{"compound": "Ba2MgPd3Sn4", "space_group": "#115", "method": "r²SCAN", "density of states at the Fermi level [per eV per atom]": 0.50}
{"compound": "SrCo2GeN", "space_group": "#63", "method": "r²SCAN", "2p orbital population per N atom (occupied states)": 4.3, "occupied N 2p band center relative to the Fermi level [eV]": -4.39}
{"compound": "Tl2MgSnO6", "space_group": "#146", "method": "HSE06", "calculated minimum direct band gap [eV]": 1.89, "calculated band gap in the presence of spin-orbit coupling [eV]": 1.86, "calculated direct band gap with SOC [eV]": 1.86}
{"compound": "B1 CeTe", "method": "r²SCAN+rVV10", "real part of the dielectric function at 633 nm": -2.1, "imaginary relative permittivity (2nk) at 633 nm": 3.4}
{"compound": "CaNiCuSi2", "space_group": "I-4m2", "method": "r²SCAN", "mean Bader effective charge Q_B of Ca [e]": 1.38, "mean Bader effective charge Q_B of Ni [e]": -0.49, "mean Bader effective charge Q_B of Cu [e]": -0.34, "mean Bader effective charge Q_B of Si [e]": -0.28}
{"compound": "RaSeF6", "space_group": "#166", "method": "r²SCAN", "volume per atom [Å3/atom]": 15.7}
{"compound": "FeP2O7", "space_group": "#9", "method": "r²SCAN+U", "d_NN(P–O) [angstrom]": 1.50, "d_NN(Fe–O) [angstrom]": 1.89}
{"compound": "La2CF", "space_group": "#160", "method": "r²SCAN", "formation energy [eV atom⁻¹]": -1.61}
{"compound": "K2AgInF6", "space_group": "#148", "method": "r²SCAN shifted to the HSE06 gap", "refractive index n (λ → ∞)": 1.49, "electronic part of the relative permittivity (ε_el)": 2.21, "real part of the complex refractive index at 589 nm": 1.50, "long-wavelength Δn": 0.004, "Δn at 589 nm": 0.004, "V_d": 58}
{"compound": "Mg2CuIn2", "space_group": "#72", "method": "r²SCAN", "3d orbital population per Cu atom (occupied states)": 9.8, "occupied Cu 3d band center relative to the Fermi level [eV]": -3.53, "5s orbital population per In atom (occupied states)": 1.5, "occupied In 5s band center relative to the Fermi level [eV]": -5.12, "5p orbital population per In atom (occupied states)": 2.6, "occupied In 5p band center relative to the Fermi level [eV]": -2.85}
{"compound": "Sc2MoAg", "space_group": "#123", "method": "r²SCAN", "ħω_p [eV]": 4.19, "rms band velocity at the Fermi level [×10⁵ m/s]": 3.95, "ρ·λ [×10⁻¹⁶ Ω m²]": 11.9, "minimum plasma energy ħω_p [eV]": 3.96, "ħω_p (max) [eV]": 4.62, "electrical resistivity times electron mean free path (ρ·λ) for transport along the best axis [×10⁻¹⁶ Ω m²]": 11.2}
{"compound": "Ca2Pd7P4", "space_group": "#31", "method": "r²SCAN", "d_NN(Pd–P) [angstrom]": 2.28, "d_NN(Ca–P) [angstrom]": 2.97}